1. VCuAl (#107): r²SCAN+SOC D(E) averaged from about 0.2 eV below to about 0.2 eV above E_F 0.524 states/eV per atom, average Fermi velocity 3.471 10⁵ m/s
2. ScPd5As (#123): HSE12s+SOC D(E) averaged from about 0.2 eV below to about 0.2 eV above E_F 0.179 states/eV per atom
3. MnFe2Co (I4/mmm): r²SCAN (remark: doubtful: it relaxed to a cell whose proportions differ from the given one's by over 8%) D(E) averaged from about 0.2 eV below to about 0.2 eV above E_F 0.706 states/eV per atom, average Fermi velocity 4.047 10⁵ m/s, spin polarization near the Fermi level -53.58 %, C11 98.73 GPa, C12 242.8 GPa, C13 95.22 GPa
4. VRuIrGa (#216): GGA-PBEsol D(E) averaged from about 0.2 eV below to about 0.2 eV above E_F 0.997 states/eV per atom, average Fermi velocity 1.615 10⁵ m/s, spin polarization near the Fermi level 76.42 %, G_H 76.61 GPa, Hill Young's modulus E_H 209.4 GPa, C11 320.3 GPa
5. CoPd3Ni4 (#123): r²SCAN D(E) averaged from about 0.2 eV below to about 0.2 eV above E_F 1.122 states/eV per atom, spin polarization near the Fermi level -73.24 %, largest on-site spin moment 2.074 μB
6. FeSi (Pm-3m): r²SCAN (remark: doubtful: the average over energy may be far from the value at the Fermi level itself, and can even change the other way) D(E) averaged from about 0.2 eV below to about 0.2 eV above E_F 0.284 states/eV per atom
7. LaYCuZn (#216): r²SCAN D(E) averaged from about 0.2 eV below to about 0.2 eV above E_F 0.743 states/eV per atom, average Fermi velocity 4.070 10⁵ m/s, direction-averaged Drude plasma frequency 4.092 eV, orientationally averaged ρλ figure of merit 14.72 10⁻¹⁶ Ω m²
8. Hf2CrN (R-3m): optB86b-vdW+SOC D(E) averaged from about 0.2 eV below to about 0.2 eV above E_F 1.013 states/eV per atom, largest on-site spin moment 2.583 μB, maximum on-site orbital magnetic moment (absolute value) 0.045 μB